First-principles data

Calculations on Cu4ZnSn (space group #216) with DFT-r2SCAN yield a G-modulus of 54 GPa and a Young's modulus of elasticity of 142 GPa.
With DFT-r2SCAN, we obtain for NbMoSi4 (space group #123) a G-modulus of 169 GPa and a Young's modulus of elasticity of 395 GPa.
Calculations on Cs4Te2Se3S (space group #1) with r2SCAN+rVV10 yield a G-modulus of 10 GPa and a Young's modulus of elasticity of 24 GPa.
With r2SCAN+U, with HSE06's ε∞, we obtain for SrMn(CO3)2 (space group #176) a static dielectric constant of 9.1.